Computed values

Within AM05, Cu2InAlS2Se2 in P1 is found to have a computed Eg of 0.76 eV. Within PET-MAD-S 1.6 (machine-learned potential), C1 Ge1 V2 in #194 is found to have a formation energy from the elements of -0.56 eV per atom. Within HSE, Fe1 Hf1 Ni1 Zr1 in #38 is found to have a computed Eg of 0.00 eV. Rh5Pb in Cmmm was studied in r²SCAN, where its cell volume per atom equals 15.2 Å³ per atom.